Computed values

DFT (PBEsol) predicts that monoclinic Nb4Ti2N3 (No. 8) has a θD^el of 598.0 K.

DFT (PBEsol) gives cubic ZnGaYLa (No. 216) a θD^el of 264.7 K.

DFT (PBEsol) predicts that tetragonal SnZn2SiN4 (No. 82) has a θD^el of 562.0 K.

DFT (PBEsol) gives tetragonal SrCsP (No. 129) a θD^el of 153.7 K.

DFT (PBEsol) predicts that Cu2NiSn (P4/mmm) has a θD^el of 337.9 K.

DFT (PBEsol) predicts that B5N4P (I-4m2) has a θD^el of 1589 K.

DFT (PBEsol) predicts that V5Al (Cmmm) has a θD^el of 465.3 K.

DFT (PBEsol) gives orthorhombic Pt2PdPbO6 (No. 65) a θD^el of 327.9 K.

DFT (PBEsol) predicts that trigonal AlIn2NAs2 (No. 156) has a θD^el of 284.0 K.

DFT (PBEsol) predicts that trigonal Zn2CdBe3Te6 (No. 156) has a θD^el of 244.2 K.

DFT (PBEsol) predicts that orthorhombic Al3In3Y2 (No. 47) has a θD^el of 335.1 K.

DFT (PBEsol) predicts that monoclinic Hf3Sr2S8 (No. 12) has a θD^el of 230.0 K.

DFT (PBEsol) gives tetragonal BiIr2Zr2Sb (No. 115) a θD^el of 290.1 K.

DFT (PBEsol) predicts that Cs2AgCl (R3m) has a θD^el of 96.70 K.

r2SCAN meta-GGA predicts that monoclinic Sn2Zn2P3As (No. 5) has a θD^el of 341.3 K.

HSE06 hybrid DFT gives orthorhombic ZnY2Si2 (No. 71) a θD^el of 429.5 K.

DFT (PBEsol) predicts that rhombohedral In2ScLuN4 (No. 166) has a θD^el of 499.6 K.

MACE-MPA-0 (machine-learned potential) gives rhombohedral InAu3AgLa (No. 160) a θD^el of 134.5 K.

DFT (PBEsol) predicts that tetragonal TaGeAs (No. 107) has a θD^el of 407.5 K.

HSEsol gives rhombohedral BiYSc6O12 (No. 148) a θD^el of 539.9 K.

DFT (PBEsol) gives Hf2PdIn (P4/mmm) a θD^el of 244.9 K.

DFT (PBEsol) predicts that BaMg3Te4 (Pm-3m) has a θD^el of 223.9 K.

DFT (PBEsol) gives La2SrSnO6 (R-3) a θD^el of 369.3 K.

SevenNet-l3i5+D3(BJ) (machine-learned potential) gives orthorhombic TiNaKRbOF5 (No. 44) a θD^el of 363.6 K.

HSE03 predicts that monoclinic SrH2PbO2Br2 (No. 8) has a θD^el of 179.3 K.

DFT (PBEsol) gives In4AlAs5 (Imm2) a θD^el of 257.6 K.

optB88-vdW predicts that Ba4CaTe5 (R-3m) has a θD^el of 194.2 K.

optB88-vdW predicts that rhombohedral CdLi2GeBr6 (No. 146) has a θD^el of 181.1 K.

r2SCAN meta-GGA gives hexagonal NaBC (No. 187) a θD^el of 1026 K.

DFT (PBEsol) predicts that Sr2CdPbTe4 (P2/m) has a θD^el of 182.2 K.

r2SCAN meta-GGA gives monoclinic MoNa2O2Se2 (No. 15) a θD^el of 170.0 K.

r2SCAN meta-GGA predicts that orthorhombic CsTe (No. 55) has a θD^el of 120.9 K.